First-principles data

formula & case & functional & remark & lowest principal static dielectric constant & middle eigenvalue of the static dielectric tensor & ε$_{static}$ (largest eigenvalue) \\
\hline
perovskite (SrZrO$_3$)_8 cell with 1 O missing and Sr occupying 1 of the Zr positions & stress-free P1 cell, most stable ordering found, pseudocubic frame with a ≤ b ≤ c, single-domain state at 0 K, strain held fixed & LDA & the same calculation in r2SCAN+rVV10 missed its lab check; the cell is polar, so this may be a frozen ferroelectric's response & 28.2 & 28.9 & 34.4 \\
Ruddlesden-Popper phase Ca$_4$Ti$_3$O$_{10}$ & monodomain P21/c phase under (001) epitaxial strain of 0%, referred to ideal Ruddlesden-Popper axes a ≤ b, fixed-strain response at 0 K & r2SCAN+rVV10 with PBEsol's Born charges and ε∞ & this method missed its lab check; the Ruddlesden-Popper cell can't hold tilts that may lower it & 34.0 & 158 & 194 \\